Calculated properties

With r²SCAN+D3(BJ), we obtain for the (11-20) surface of Y2CF2 (P-3m1) (5.4 Å film) an IP of 2.92 eV.